| Formula | Symmetry | Case | Functional | Total magnetic moment per atom [μB/atom] |
|---|---|---|---|---|
| Na2AuCoO4 | Cm | -0.75% biaxial strain in the (100) plane | r²SCAN | 0.00 |